Calculated properties

| crystal | case | theory | remark | result |
|---|---|---|---|---|
| amorphous HfO₂/crystalline Hf₃Mo interface, with 4.5 O/nm² at the interface | - | r2SCAN with HSE06 band edges | a learned potential made the glass; doubtful | p-type Schottky barrier 4.312 eV |
| amorphous ZrO₂/CrRu interface | - | r2SCAN meta-GGA | a learned potential made the glass; this method failed a lab check: effective work function on HfO₂ | effective metal work function 4.262 eV |
| Pd₂As/Si(110) interface | - | r2SCAN meta-GGA | - | areal energy density of the interface -0.20 J/m2 |
| MgS₀.₇₅Se₀.₁₂₅Te₀.₁₂₅/AlGaAs (31.25% Al) interface, pseudomorphic on Ge(110) | - | HSE06 + SOC | - | valence-band edge of MgS₀.₇₅Se₀.₁₂₅Te₀.₁₂₅ above that of Al₀.₃₁₂₅Ga₀.₆₈₇₅As -1.417 eV; computed band gap of MgS₀.₇₅Se₀.₁₂₅Te₀.₁₂₅ 3.278 eV; computed band gap of Al₀.₃₁₂₅Ga₀.₆₈₇₅As 1.719 eV |
| I4/mmm WSi2(101) on P-3m1 SrZn2As2(10-11) | - | r2SCAN+rVV10 | - | shortest interfacial contact distance 2.33 Å; interface dipole potential 1.69 eV |
| scheelite-structured LiYF₄(101)–CuZn(110) interface | - | r2SCAN+rVV10 | this method failed a lab check: a work of adhesion's change between two substrates | reversible work per unit area to separate the interface into two free surfaces 0.42 J/m2; work of adhesion (capped at twice the metal surface energy) 0.42 J/m2; contact angle 138 degrees |
| SrZrO₃(010) (Pnma) on Pt(100) (Fm3̄m) | - | r2SCAN+rVV10 | an idealized interface; this method failed its lab check | clamped-ion interfacial 1/C -2.4 m²/F; added EOT (electronic response only) -0.8 Å |
| ErAs(100) (Fm3̄m) on AlInP₂(001) (P4̄m2) [zincblende (100)] | - | r2SCAN+rVV10 | - | shortest interfacial contact distance 2.95 Å; interface dipole potential -0.51 eV |
| ScGa/GaN(0001) interface | - | r2SCAN with HSE06 band edges | this method failed its lab check | n-type Schottky barrier 0.61 eV; p-type Schottky barrier 2.55 eV |
| ZnTe(110) (F4̄3m)/ZrO₂(100) (P4₂/nmc) stack | - | r2SCAN+rVV10 with HSE06 band edges | - | valence-band edge of ZnTe above that of ZrO₂ 2.94 eV; conduction-band edge of ZnTe above that of ZrO₂ -0.72 eV |
| TiO₂(101) (rutile type)–Cr(110) interface | - | r2SCAN+rVV10 with HSE06 band edges | - | n-type Schottky barrier 0.36 eV |
| C substituting for Si at the type-B CoSi₂(111)/Si(111) interface | 1.95 × 10¹⁴ atoms per square centimeter | HSE06 hybrid DFT | another sort of site lies lower; a nearly equal site gives another shift; the contact is strongly strained; a lone dopant may differ; an idealized interface; the same calculation in r2SCAN failed its lab check | relative energy when substituting for Si in the bulk-like region of Si (main interface site = 0) -0.03 eV; site energy when replacing a host atom in the third silicon atomic layer, with the main interface site taken as zero 0.00 eV; energy at the substitutional site in the second Si atomic layer relative to the main interface site 0.08 eV; energy at the Si site in bulk CoSi₂ relative to the main interface site 1.61 eV |